Computed values

compound & system & functional & remark & result \\
\hline
low-density a-InGaZnO$_4$ (ρ = 5.53 g/cm³) & O atom (bonded to 1 In, 1 Ga and 1 Zn at 1.85 to 2.06 Å), defect-free quenched configuration #4 & HSE06 on r2SCAN geometries & such values missed their lab check; a learned potential made the glass & quadrupole coupling C_Q of ¹⁷O 5.09 MHz \\
In-Ga-Zn oxide (amorphous, 4:1:1 metal atomic ratio) & O atom (bonded to 3 In; 3.55 Å from the defect) at an O vacancy (charge 0; the missing O was bonded to 3 In and 1 Zn; nearest metals In at 1.9 Å, In at 2.0 Å, In at 2.4 Å, Zn at 2.7 Å and Ga at 3.6 Å) & r²SCAN & such values missed their lab check; a learned potential made the glass; it may ionize in a larger cell; the sign means little, as η is near 1 & quadrupole coupling C_Q of ¹⁷O 4.94 MHz; field-gradient asymmetry η 0.93 \\
In-Ga-Zn oxide (amorphous, 4:2:3 metal atomic ratio) & O atom (bonded to 1 In, 1 Ga and 1 Zn; 2.68 Å from the defect) at interstitial H (charge -1; as H on metal; nearest metals Zn at 1.6 Å, In at 2.1 Å, In at 2.9 Å, In at 3.0 Å and In at 3.1 Å) & HSE06 on r2SCAN geometries & such values missed their lab check; a learned potential made the glass; usually not the lowest form at this charge & quadrupole coupling C_Q of ¹⁷O 4.85 MHz \\
In-Ga-Zn oxide (amorphous, 1:4:1 metal atomic ratio) & O atom (bonded to 1 In, 2 Ga and 1 Zn at 1.90 to 2.32 Å), defect-free quenched configuration #1 & LAK on r2SCAN geometries & such values missed their lab check; a learned potential made the glass & quadrupole coupling C_Q of ¹⁷O 3.81 MHz \\
a-Ga$_2$O$_3$ & O atom (bonded to 3 Ga; 3.90 Å from the defect) at interstitial H (charge -1; as a hydroxyl; nearest metals Ga at 2.4 Å, Ga at 2.4 Å, Ga at 2.8 Å, Ga at 3.2 Å and Ga at 3.4 Å) & LAK on r2SCAN geometries & such values missed their lab check; a learned potential made the glass; metals trap two of the electrons, and in HSE06 such forms are almost never as stable as charge +1; includes a lasting rearrangement of the glass & quadrupole coupling C_Q of ¹⁷O 4.73 MHz \\
amorphous In-Ga-Zn oxide (In:Ga:Zn = 3:1:2) & O atom (bonded to 2 In, 1 Ga and 1 Zn at 1.86 to 2.20 Å), defect-free, quenched sample 2 & r2SCAN with semicore states & such values missed their lab check; a learned potential made the glass & quadrupole coupling C_Q of ¹⁷O -2.32 MHz \\
a-In-Zn-O (cation ratio In:Zn = 1:2) & O atom (bonded to 3 In and 1 Zn; 3.60 Å from the defect) at an O vacancy (charge +2; the missing O was bonded to 4 In; nearest metals In at 2.4 Å, In at 2.4 Å, In at 2.5 Å, In at 2.7 Å and Zn at 3.0 Å) & LAK on r2SCAN geometries & such values missed their lab check; a learned potential made the glass; the structure isn't a minimum in HSE06 & quadrupole coupling C_Q of ¹⁷O 2.67 MHz \\
amorphous In-Ga-Zn oxide (In:Ga:Zn = 3:1:1) & O atom (neighbours Ga at 1.83 Å (which has 4 O), Zn at 2.02 Å (4 O), In at 2.22 Å (5 O), In at 2.41 Å (6 O); 3.08 Å from the defect) at an O vacancy (charge +2; the missing O was bonded to 2 In, 1 Ga and 1 Zn; nearest metals Zn at 2.1 Å, In at 2.5 Å, In at 2.5 Å, Ga at 2.7 Å and In at 3.5 Å) & LAK on r2SCAN geometries & such values missed their lab check; a learned potential made the glass; includes a lasting rearrangement of the glass & quadrupole coupling C_Q of ¹⁷O -3.54 MHz; field-gradient asymmetry η 0.58 \\